Calculated properties

- O dangling bond (backed by one Hf) with added H near the interface of amorphous HfO2 on monolayer WSe2, 1.3 Å into the amorphous HfO2 from interface 1: r2SCAN+rVV10 (remark: one site in one model; shallow levels aren't counted; a lower structure may be missing) stable charge state q for all Fermi levels in the gap of the WSe₂ monolayer 0.00 e